Computed values

With PET-OMAD-S (machine-learned potential), we obtain for the (001) surface of VW [Imma] (8.7 Å film) a surface energy of 3.14 J/m2. With r2SCAN, we obtain for La substituting for Sr in SrPt4P6 [C2/c] (1 in 4) a substitution energy of -0.34 eV. With BEEF-vdW, we obtain for Ca2La2InSnGe4 [P2/m, no. 10] a formation energy of -0.66 eV/atom. Calculations on the point defect Ni_Au⁰ (next to 8 Au and 4 Ni) in MoNiAu2 [P4mm, no. 99] (32-atom supercell, referenced to the pure elements) with BEEF-vdW (remark: doubtful: it includes the strain energy of another functional's geometry) yield a formation energy of -0.13 eV. Calculations on Ga substituting for Sn in LaPt3Sn [P2] (1 in 6) with PBEsol (remark: doubtful: it relaxed to a cell whose proportions differ from the given one's by over 8%) yield a density of states within about 0.4 eV of the Fermi level of 0.409 states/eV per atom. With BEEF-vdW, we obtain for Ca substituting for Y in Y2IrNi [Fm-3m] (1 in 16) a density of states within about 0.4 eV of the Fermi level of 0.529 states/eV per atom. Calculations on the point defect V_Os⁰ in NbOsSb [F-43m, no. 216] (24-atom supercell, referenced to the pure elements) with LAK (remark: doubtful: it includes the strain energy of another functional's geometry) yield a formation energy of 3.63 eV. With HSE06, we obtain for a (001) film of Pd8Al (about 8 Å thick, with In for the outermost Al) a density of states within about 0.2 eV of the Fermi level of 0.652 states/eV per atom. With vdW-DF-cx, we obtain for the (110) face of TlInF3 [C2/m, no. 12] (8.4-Å-thick slab) an electron affinity of 3.29 eV. Calculations on the point defect Cu_Ni in IrNi2 [I4/mmm, no. 139] (sublattice concentration 1/18) with PET-OMat-S (machine-learned potential) yield a substitution energy of 0.20 eV. With MGGAC, we obtain for Hf4SSe4Te3 [P1, no. 1] a density of states within about 0.4 eV of the Fermi level of 0.146 states/eV per atom. Calculations on a neutral Si vacancy (site 2 of 5) in Ge7Si5 [Pm] (24-atom cell, Si-rich) with MACE-MPA-0 (machine-learned potential) yield a formation energy of 2.26 eV. With r2SCAN, we obtain for Br substituting for S in Cd4STe3 [Pmm2] (1 in 4) a substitution energy of 0.76 eV. Calculations on the point defect C_N (site 2 of 2) in CdSiN2 [Pna21, no. 33] (sublattice concentration 1/16) with HISS (remark: doubtful) yield a computed widest gap near the Fermi level of 1.836 eV. Calculations on the (100) face of Pd2Te2SeS [P21, no. 4] (6.1-Å-thick slab) with HSE06 yield a computed smallest direct gap of 0.951 eV. With PBEsol, we obtain for the point defect Sn_i⁰ in Zr3SnTe8 [P63mc, no. 186] (24-atom supercell, referenced to the pure elements) a formation energy of -0.72 eV. With r2SCAN+SOC, we obtain for Ca3Au9Sn2 [C2/m, no. 12] a density of states within about 0.4 eV of the Fermi level of 0.360 states/eV per atom. With HSE12s, we obtain for the (110) face of Hf4CN3 [P4/mmm, no. 123] (6.8-Å-thick slab) a computed band gap of 0.00 eV. With HSE06, we obtain for the (010) surface of BaSn2Te3 [P-1] (14.0 Å film) a computed smallest direct gap of 1.212 eV. With PET-MAD-S 1.6 (machine-learned potential), we obtain for the point defect C_i⁰ in Y5C [R-3m, no. 166] (Y-rich limit, 24-atom supercell) a formation energy of 0.05 eV. With r2SCAN+D3(BJ), we obtain for the point defect Ir_Hg in tiemannite (mercury(II) selenide) (sublattice concentration 1/16) (remark: doubtful: the moment doesn't fit the electron count, so bands are partly filled on this k-mesh) a net spin moment of the cell of 2.037 μB and a largest spin moment on one atom of 1.004 μB. With LDA, we obtain for the point defect Mn_I⁰ in Mn2GeI6 [P-31m, no. 162] (27-atom supercell, referenced to the pure elements) (remark: not the ground state) a formation energy of 4.14 eV. With HSE06, we obtain for Mg3Al2Cd16Te21 [Cm] (close pair) a computed widest gap near the Fermi level of 0.929 eV and a computed gap between filled and empty levels of 0.462 eV. With HSE06, we obtain for BaFe2Al9 [P6/mmm, no. 191] a density of states within about 0.4 eV of the Fermi level of 0.456 states/eV per atom.